First-principles data

RbPaS₃ (Pm3̄m) by r2SCAN → formation energy -1.82 eV per atom
CsMnF₂ (P4/mmm) by r2SCAN+U → D_calc 4.58 g cm⁻³
VRe₂Al (Fm3̄m) by r2SCAN → D_calc 13.42 g cm⁻³, E_hull (compound itself excluded from the hull) 106 meV per atom, cohesive energy 6.13 eV per atom, N(EF) 0.58 per eV per atom
Ba2YbCl6 (P-3m1) by r2SCAN+rVV10 → volume 29.6 Å^3/atom
Co₂PtBe₂ (I4/mmm), transition: Curie by r2SCAN → energy of the spin-disordered state relative to the magnetically ordered state 193 meV per spin, proportion of spin magnitude preserved under magnetic disorder 88 %, pressure change on spin disordering 1.3 GPa
Cd₂CoO₄ (Fddd), start: r²SCAN by G0W0 from r2SCAN → Eg (G0W0/r2SCAN) 1.65 eV, smallest direct QP gap between same-spin bands from single-shot GW on r2SCAN 1.80 eV, energy separation between spin-up and spin-down conduction band edges from one-shot GW on r2SCAN 0.00 eV, energy separation between the spin-up and spin-down valence band maxima in single-shot GW starting from r2SCAN 0.00 eV
V₂OTe₂ (I4/mmm) by r2SCAN linear response → linear-response magnon bandwidth W 439 meV, paramagnetic Curie temperature θp from linear-response theory -710 K, mean-field Néel temperature T_N from linear-response theory 1132 K
CdZnTe₂ (I4̄2d) by r2SCAN → formation energy -0.57 eV per atom
CsCaCl₃ (Cmcm) by DD-RSH-CAM with spin-orbit coupling → theoretical smallest vertical gap relative to the band gap Eg, both from DD-RSH-CAM 0.09 eV
NiBr₂ (R3̄m) by r2SCAN+rVV10 → layer exfoliation energy 14.8 meV/Å^2
Fe₆Pd₆Pt (R3̄) by PBE → volume 14.1 Å^3/atom
Lu₃Ni₃Bi₄ (I4̄3d) by r2SCAN → volume 21.9 Å^3/atom